Simulation summary

DFT (PBE) predicts that VTiSiGe (space group Pmm2, orthorhombic) (biaxially strained by +3.6% in the (001) plane, cell otherwise fixed) has a density of states within about 0.2 eV of the Fermi energy of 0.685 states/eV per atom, a strain-induced change in total energy of 39.52 meV atom⁻¹ and an average of the two in-plane principal stresses (tension taken as positive) of 11.07 GPa. LAK predicts that TiWC2 (space group R-3m, rhombohedral) has a density of states within about 0.2 eV of the Fermi energy of 0.274 states/eV per atom and a mean carrier speed at the Fermi energy of 6.655 10⁵ m/s. PW91 predicts that ZnCo3C (space group Pm-3m, cubic) has a density of states within about 0.2 eV of the Fermi energy of 1.028 states/eV per atom and a largest on-site spin moment of 0.000 μB. optB88-vdW predicts that W2N (space group P-31m, trigonal) (biaxially strained by +2% in the (0001) plane) has a density of states within about 0.2 eV of the Fermi energy of 0.469 states/eV per atom, a strain-induced change in total energy of 8.417 meV atom⁻¹ and an average of the two in-plane principal stresses (tension taken as positive) of 5.862 GPa. DFT (PBEsol) predicts that LiPtF6 (space group R-3) (-0.75% biaxial strain in the (0001) plane) has a density of states within about 0.2 eV of the Fermi energy of 0.960 states/eV per atom, a strain-induced change in total energy of 0.530 meV atom⁻¹ and an average of the two in-plane principal stresses (tension taken as positive) of -0.240 GPa. DFT-LDA gives MgZr2TiBi2 (space group Immm) (+2% biaxial strain in the (001) plane) a density of states within about 0.2 eV of the Fermi energy of 0.720 states/eV per atom. DFT (PBEsol) predicts that InBSb2 (space group P-4m2, tetragonal) (biaxially strained by -2% in the (001) plane) has a density of states within about 0.2 eV of the Fermi energy of 0.178 states/eV per atom. DFT-LDA predicts that Mn2GaAl2Ge (space group P4mm) (-0.8% biaxial strain in the (001) plane) has a density of states within about 0.2 eV of the Fermi energy of 0.341 states/eV per atom, a near-E_F spin polarization of -3.78 % and a largest on-site spin moment of 2.232 μB. r2SCAN meta-GGA gives YZn5 (space group P6/mmm) a density of states within about 0.2 eV of the Fermi energy of 0.281 states/eV per atom. PBE+D3 gives Ba2Ag2PBi (space group P-6m2, hexagonal) (remark: doubtful) a density of states within about 0.2 eV of the Fermi energy of 0.090 states/eV per atom. DFT-LDA gives FeB-type TiSi (space group Pnma, orthorhombic) a density of states within about 0.2 eV of the Fermi energy of 0.300 states/eV per atom. DFT (PBEsol) gives MoNbN2 (space group Pmm2, orthorhombic) a density of states within about 0.2 eV of the Fermi energy of 0.389 states/eV per atom. LAK predicts that NiB (space group P6_3/mmc, hexagonal) has a density of states within about 0.2 eV of the Fermi energy of 0.486 states/eV per atom and a mean carrier speed at the Fermi energy of 4.256 10⁵ m/s. DFT (PBE) predicts that Ga3InN3Sb (space group Pmm2, orthorhombic) (+1.6% uniaxial deformation along [100]) has a density of states within about 0.2 eV of the Fermi energy of 0.135 states/eV per atom, a strain-induced change in total energy of 1.362 meV atom⁻¹ and a σ (uniaxial, tension positive) of 1.837 GPa. DFT (PBE) gives BiCuMg (space group F-43m, cubic) (at the lattice parameters of MgNiBi) a density of states within about 0.2 eV of the Fermi energy of 0.177 states/eV per atom and a mean carrier speed at the Fermi energy of 8.342 10⁵ m/s. vdW-DF predicts that CoNiO2 (space group R-3m, rhombohedral) (remark: doubtful) has a density of states within about 0.2 eV of the Fermi energy of 0.481 states/eV per atom and a mean carrier speed at the Fermi energy of 2.112 10⁵ m/s.